First-principles data

Task: estimate the r2SCAN result for a (10-10) slab of Pd5Zn intermetallic in #189 (slab thickness = 4.1 Å).
Answer: surface energy γ 1.78 J/m²

Task: estimate the LDA result for a (010) slab of magnesium zinc oxide Mg3ZnO4 in #8 (slab thickness = 8.2 Å) (remark: doubtful: it includes the strain energy of another functional's geometry).
Answer: surface energy γ 1.56 J/m²

Q: What does PET-MAD-S 1.6 (machine-learned potential) give for a (100) slab of SSbSc2 in #62 (slab thickness = 9.9 Å)?
A: The surface energy γ is 1.37 J/m².

Task: estimate the HSE06 result for a (001) slab of tungsten gallium aluminum germanide W3GaAl3Ge2 in #5 (slab thickness = 13.3 Å) (remark: doubtful: it includes the strain energy of another functional's geometry).
Answer: surface energy γ 2.12 J/m²

Task: estimate the r²SCAN+D3(BJ)-ATM result for a (10-10) slab of Y2CuAl3 intermetallic in #194 (slab thickness = 14.3 Å).
Answer: surface energy γ 1.49 J/m²

Task: estimate the LDA result for a (110) slab of GeHgSb2 in #122 (slab thickness = 11.2 Å) (remark: doubtful: it includes the strain energy of another functional's geometry).
Answer: surface energy γ 0.57 J/m²

Task: estimate the r2SCAN result for a (110) slab of Ag5Al4 intermetallic in #139 (slab thickness = 12.3 Å).
Answer: surface energy γ 0.99 J/m²

Q: What does r2SCAN give for a (001) slab of yttrium bismuth sulfide Y5Bi4S in #87 (slab thickness = 6.1 Å)?
A: The surface energy γ is 0.48 J/m².

Task: estimate the PET-OMat-S (machine-learned potential) result for the (100) surface of Ti4Mo in I4/m (10.7 Å film).
Answer: surface energy γ 2.09 J/m²

Q: What does SevenNet-0 (machine-learned potential) give for a (100) slab of strontium titanium nickel arsenide SrTiNiAs2 in #119 (slab thickness = 7.9 Å)?
A: The surface energy γ is 0.69 J/m².

Q: What does r2SCAN give for the (100) surface of BeCdSe2 in Pna21 (16.8 Å film)?
A: The surface energy γ is 0.38 J/m².

Q: What does MACE-MPA-0 (machine-learned potential) give for a (001) slab of CoPt intermetallic in #129 (slab thickness = 14.4 Å)?
A: The surface energy γ is 1.47 J/m².

Task: estimate the r²SCAN+D3(BJ)-ATM result for a (11-20) slab of ZrCuGa intermetallic in #187 (slab thickness = 4.1 Å) (remark: doubtful: it includes the strain energy of another functional's geometry).
Answer: surface energy γ 2.08 J/m²

Task: estimate the HSE06 result for a (100) slab of NbRhPtCu intermetallic in #119 (slab thickness = 7.8 Å) (remark: doubtful: it includes the strain energy of another functional's geometry).
Answer: surface energy γ 2.66 J/m²

Task: estimate the r²SCAN+SOC result for a (100) slab of tantalum tungsten nitride TaWN in #129 (slab thickness = 4.6 Å).
Answer: surface energy γ 3.58 J/m²

Q: What does r2SCAN give for the (100) surface of La2RuZn4 in P4/nmm (3.5 Å film)?
A: The surface energy γ is 1.18 J/m².

Task: estimate the HSE06 result for the (111) surface of Ba2MgH6 in Fm-3m (4.6 Å film).
Answer: surface energy γ 0.27 J/m²

Task: estimate the HSE06 result for a (001) slab of CuO8P2Zn2 in #2 (slab thickness = 6.1 Å).
Answer: surface energy γ 0.26 J/m²

Q: What does HSE06 give for a (111) slab of Cu3Au-type Mn3Sb (slab thickness = 6.5 Å) (remark: doubtful: it includes the strain energy of another functional's geometry)?
A: The surface energy γ is 1.23 J/m².

Task: estimate the PBEsol result for a (110) slab of In3Ga2Sn2 intermetallic in #12 (slab thickness = 9.1 Å).
Answer: surface energy γ 0.48 J/m²

Task: estimate the PBEsol result for a (010) slab of orthorhombic barium vanadium sulfide (slab thickness = 11.4 Å).
Answer: surface energy γ 0.34 J/m²

Task: estimate the PBEsol result for the (001) surface of IrPTe in P213 (12.0 Å film).
Answer: surface energy γ 1.32 J/m²

Task: estimate the r²SCAN+D3(BJ) result for a (11-20) slab of rubidium scandium mercury bromide RbScHgBr6 in #149 (slab thickness = 10.6 Å).
Answer: surface energy γ 0.21 J/m²

Q: What does PET-OMAD-S (machine-learned potential) give for a (100) slab of Ag5SSe2 in #44 (slab thickness = 10.9 Å) (remark: doubtful: the cells may differ in a second way, such as a distortion that only some of them made, so their differences needn't come from the stated change)?
A: The surface energy γ is 0.23 J/m².

Q: What does HSE06 give for a (11-20) slab of C2FSc4 in #166 (slab thickness = 8.2 Å) (remark: doubtful: it includes the strain energy of another functional's geometry)?
A: The surface energy γ is 1.73 J/m².

Q: What does vdW-DF-cx give for a (11-20) slab of Ni2Au3CuSn6 intermetallic in #162 (slab thickness = 3.6 Å) (remark: doubtful: it includes the strain energy of another functional's geometry)?
A: The surface energy γ is 0.97 J/m².

Q: What does HSE06 give for a (10-10) slab of magnesium nickel silicide Mg2NiSi in #194 (slab thickness = 3.5 Å) (remark: doubtful: it includes the strain energy of another functional's geometry)?
A: The surface energy γ is 1.18 J/m².

Task: estimate the PET-MAD-S 1.6 (machine-learned potential) result for a (101) slab of δ′-dititanium nitride (slab thickness = 3.7 Å).
Answer: surface energy γ 2.55 J/m²

Q: What does LDA give for a (010) slab of AlAs3In4Sb2 in #8 (slab thickness = 6.5 Å) (remark: doubtful: it includes the strain energy of another functional's geometry)?
A: The surface energy γ is 0.67 J/m².

Q: What does HSE06 give for a (010) slab of strontium calcium gallium germanide Sr2CaGa2Ge2 in #71 (slab thickness = 9.2 Å) (remark: doubtful: it includes the strain energy of another functional's geometry)?
A: The surface energy γ is 0.87 J/m².

Q: What does BEEF-vdW give for a (101) slab of Ta5VMo4 intermetallic in #123 (slab thickness = 9.4 Å) (remark: doubtful: it includes the strain energy of another functional's geometry)?
A: The surface energy γ is 3.25 J/m².

Q: What does HISS give for the (100) surface of Sc3Cu in Pnma (9.2 Å film) (remark: doubtful: it includes the strain energy of another functional's geometry)?
A: The surface energy γ is 1.45 J/m².